[r2SCAN meta-GGA] monoclinic calcium gold sulfide (Ca₆Au₂S) in P2₁/c: shortest Ca–S distance = 2.74 Å, shortest Ca–Au distance = 2.99 Å
[r2SCAN meta-GGA] hexagonal MgRhZn₆ intermetallic in P6/mmm: Zn–Zn nearest-neighbor distance = 2.50 Å, shortest Mg–Rh distance = 2.74 Å